Calculated properties

* thermal (plasma-free) ALD of Rh on Rh(111), RhH(PF₃)₄ + O₃ chemistry, doses: 10 Pa for 2 s then 100 Pa for 10 s, with 5 s purges: a mean-field microkinetic model on optB88-vdW//rev-vdW-DF2 (worse than guessing on published processes) (remark: this model missed its lab check; self-limited growth; the precursor alone deposits more if its residues can form a compound; not yet steady; growth that counts as self-limited may still rise with the dose) net GPC (Rh, 200 °C) 16 atoms/nm²